First-principles data

[DFT (PBEsol)] Hf5Al2C3 (R-3m), interstitial O: binding energy of an extra oxygen atom to the host lattice = 4.21 eV, ΔV_rel(O_i) = -0.1 Å^3, net cell magnetic moment change ΔM for one added O atom = 0.00 μ_B
[DFT (r2SCAN)] LaIrO3 (Pnma), interstitial oxygen: binding energy of an extra oxygen atom to the host lattice = -1.31 eV, ΔV_rel(O_i) = 10.8 Å^3, net cell magnetic moment change ΔM for one added O atom = 0.00 μ_B
[DFT (r2SCAN)] PtAs (P-3m1), interstitial O (remark: with the framework broken): binding energy of an extra oxygen atom to the host lattice = 0.41 eV
[DFT (r2SCAN)] Zr4GaC2 (Cmcm), oxygen in an interstitial position: binding energy of an extra oxygen atom to the host lattice = 4.64 eV, ΔV_rel(O_i) = 7.5 Å^3, net cell magnetic moment change ΔM for one added O atom = 0.00 μ_B
[DFT (r2SCAN)] Sc3Ge2 (P4/mbm), oxygen in an interstitial position: binding energy of an extra oxygen atom to the host lattice = 5.91 eV, ΔV_rel(O_i) = -1.2 Å^3, net cell magnetic moment change ΔM for one added O atom = -0.61 μ_B
[DFT (r2SCAN)] α-Nb2C (Pnma), oxygen in an interstitial position: binding energy of an extra oxygen atom to the host lattice = 3.39 eV, ΔV_rel(O_i) = 1.9 Å^3, net cell magnetic moment change ΔM for one added O atom = 0.00 μ_B
[DFT (r2SCAN)] HfZr2N (Cmc2_1), oxygen in an interstitial position: binding energy of an extra oxygen atom to the host lattice = 5.85 eV, ΔV_rel(O_i) = -0.7 Å^3, net cell magnetic moment change ΔM for one added O atom = 0.00 μ_B
[r2SCAN+U] Ca2Nd2FeNb3O14 (P2/c), interstitial oxygen (remark: 4f moments left out): binding energy of an extra oxygen atom to the host lattice = -0.70 eV, ΔV_rel(O_i) = 6.9 Å^3, net cell magnetic moment change ΔM for one added O atom = 0.00 μ_B, unsigned volume change induced by one extra oxygen atom = 6.87 Å^3
[DFT (r2SCAN)] Mo3Zn3N (Fd-3m), oxygen in an interstitial position: binding energy of an extra oxygen atom to the host lattice = 0.54 eV, ΔV_rel(O_i) = 9.4 Å^3, net cell magnetic moment change ΔM for one added O atom = 0.00 μ_B
[DFT (r2SCAN)] MnCuAs (Pnma), oxygen in an interstitial position (remark: may include the filling of a band, with a doubt in its output): binding energy of an extra oxygen atom to the host lattice = 1.07 eV
[DFT (r2SCAN)] HfZr2N4 (Cmcm), oxygen in an interstitial position (remark: with the framework broken): binding energy of an extra oxygen atom to the host lattice = 0.36 eV
[r2SCAN+U] orthorhombic TbMnO3, interstitial oxygen (remark: 4f moments left out): binding energy of an extra oxygen atom to the host lattice = -1.65 eV, ΔV_rel(O_i) = 11.0 Å^3, net cell magnetic moment change ΔM for one added O atom = 0.00 μ_B, unsigned volume change induced by one extra oxygen atom = 10.99 Å^3
[DFT (r2SCAN)] Ti3Cu2 (I4/mmm), oxygen in an interstitial position: binding energy of an extra oxygen atom to the host lattice = 5.95 eV, ΔV_rel(O_i) = 3.0 Å^3, net cell magnetic moment change ΔM for one added O atom = 0.00 μ_B
[DFT (PBEsol)] Ti4Ge3Si (P21/m), interstitial O: binding energy of an extra oxygen atom to the host lattice = 1.83 eV, ΔV_rel(O_i) = 9.2 Å^3, net cell magnetic moment change ΔM for one added O atom = 0.00 μ_B
[revTPSS] Sc4SiS3 (I4/mmm), interstitial O: binding energy of an extra oxygen atom to the host lattice = 2.63 eV, ΔV_rel(O_i) = 9.2 Å^3, net cell magnetic moment change ΔM for one added O atom = 0.00 μ_B
[DFT (r2SCAN)] Ir2Ge5 (C2/c), interstitial O: binding energy of an extra oxygen atom to the host lattice = 1.03 eV, ΔV_rel(O_i) = 8.9 Å^3, net cell magnetic moment change ΔM for one added O atom = 0.00 μ_B
[DFT (r2SCAN)] Hf2ZrN2 (R-3m), oxygen in an interstitial position: binding energy of an extra oxygen atom to the host lattice = 4.85 eV, ΔV_rel(O_i) = 0.0 Å^3, net cell magnetic moment change ΔM for one added O atom = 0.00 μ_B
[DFT (r2SCAN)] ThFeAsN (P4/nmm), oxygen in an interstitial position (remark: may include the filling of a band): binding energy of an extra oxygen atom to the host lattice = 1.27 eV
[DFT (r2SCAN)] Fe7Ni2 (P-3m1), interstitial O (remark: with a doubt in its output): binding energy of an extra oxygen atom to the host lattice = 0.59 eV
[DFT (r2SCAN)] Sc8ZrN6 (R-3), oxygen in an interstitial position: binding energy of an extra oxygen atom to the host lattice = 6.83 eV, ΔV_rel(O_i) = -5.3 Å^3, net cell magnetic moment change ΔM for one added O atom = 0.00 μ_B
[DFT (r2SCAN)] Hf2BBi (P6_3/mmc), oxygen in an interstitial position: binding energy of an extra oxygen atom to the host lattice = 3.09 eV, ΔV_rel(O_i) = 8.9 Å^3, net cell magnetic moment change ΔM for one added O atom = 0.00 μ_B
[DFT (r2SCAN)] rock-salt CdS (Fm-3m), interstitial O: binding energy of an extra oxygen atom to the host lattice = 0.61 eV, ΔV_rel(O_i) = 13.1 Å^3, net cell magnetic moment change ΔM for one added O atom = 0.00 μ_B
[DFT (r2SCAN)] TiAl2 (I4_1/amd), oxygen in an interstitial position: binding energy of an extra oxygen atom to the host lattice = 2.59 eV, ΔV_rel(O_i) = 6.8 Å^3, net cell magnetic moment change ΔM for one added O atom = 0.00 μ_B
[DFT (r2SCAN)] SrMg8Ga4 (I4/mmm), oxygen in an interstitial position: binding energy of an extra oxygen atom to the host lattice = 5.34 eV, ΔV_rel(O_i) = -6.9 Å^3, net cell magnetic moment change ΔM for one added O atom = 0.00 μ_B